Calculated properties

* monoclinic Bi2Sb2TeSe5 (space group P2/m, #10): r2SCAN+rVV10 bulk modulus 34 GPa
* monoclinic Dy2Ca3O6 (space group C2/m, #12): DFT-r2SCAN bulk modulus 105 GPa
* rhombohedral Cr5O12 (space group R-3, #148): r2SCAN+U bulk modulus 29 GPa
* monoclinic VF4 (space group P2_1/c, #14): r2SCAN+U+rVV10 bulk modulus 29 GPa
* monoclinic TaOI2 (space group C2/m, #12): r2SCAN+rVV10 bulk modulus 44 GPa
* rhombohedral Bi4Hg2Pt5Pd2Te2 (space group R-3m, #166): DFT-r2SCAN bulk modulus 104 GPa
* cubic Zn3Zr (space group Fm-3m, #225): DFT-r2SCAN bulk modulus 109 GPa
* rhombohedral Ta2Hf2SrN5 (space group R-3m, #166): DFT-r2SCAN bulk modulus 239 GPa
* trigonal CdGe2I2Br4 (space group P-3m1, #164): r2SCAN+D4 bulk modulus 17 GPa
* monoclinic Al3GaO6 (space group P2_1, #4): DFT-r2SCAN bulk modulus 250 GPa
* inverse spinel Ga2NiO4 (space group Imma, #74): r2SCAN+U+rVV10 bulk modulus 197 GPa
* hexagonal W2Ti3Si3C (space group P6_3/mcm, #193): DFT-r2SCAN bulk modulus 213 GPa
* Sc4Bi3Te (space group Cmmm): r2SCAN+rVV10 bulk modulus 67 GPa
* Fe3Co5 (space group Cmmm): DFT-r2SCAN bulk modulus 199 GPa
* orthorhombic AlIn3O6 (space group Pna2_1, #33): DFT-r2SCAN bulk modulus 149 GPa
* tetragonal Sr3Cl2F4 (space group I4/mmm, #139): r2SCAN+rVV10 bulk modulus 63 GPa
* CaNdSc4O8 (space group P21/c): DFT-r2SCAN bulk modulus 165 GPa
* CsRbSi2Te4 (space group Fmm2): DFT-r2SCAN bulk modulus 9 GPa
* triclinic Ti26La4N39 (space group P-1, #2): DFT-r2SCAN bulk modulus 167 GPa
* monoclinic Sn2Cd2As3P (space group C2, #5): r2SCAN+rVV10 bulk modulus 60 GPa
* triclinic CsSe4S5 (space group P-1, #2): r2SCAN+rVV10 bulk modulus 11 GPa
* Na3ReO5 (space group P3121): DFT-r2SCAN bulk modulus 50 GPa
* monoclinic MnB3 (space group C2/m, #12): DFT-r2SCAN bulk modulus 194 GPa
* monoclinic Zn2MgRb2Si2H10 (space group C2/c, #15): DFT-r2SCAN bulk modulus 24 GPa